Computed values

Compound & Space group & Theory & Remark & Energy relative to the composition-weighted average of Zn$_{2}$InAl$_{3}$O$_{8}$ and Zn$_{2}$InGa$_{3}$O$_{8}$ in their Cm forms [meV/atom] \\
\hline
ordered ZnIn$_{0.5}$AlGa$_{0.5}$O$_{4}$ & Cm & PBEsol+D3(BJ) & doubtful: it includes the strain energy of another functional's geometry & 16.04 \\